Formula  Method  Remark  Jump rate per path along the easiest diffusion direction at 25 °C [s⁻¹]  Jump rate per path along the easiest diffusion direction at 100 °C [s⁻¹]  Jump rate per path along the easiest diffusion direction at 250 °C [s⁻¹]  Jump rate per path along the easiest diffusion direction at 400 °C [s⁻¹]
single Ni atom adsorbed on W(110) at a biaxial strain of −1.5%  transition-state theory on PBEsol with r2SCAN+rVV10's prefactor  not checked against measurements  2900  160000  1.5e+07  1.8e+08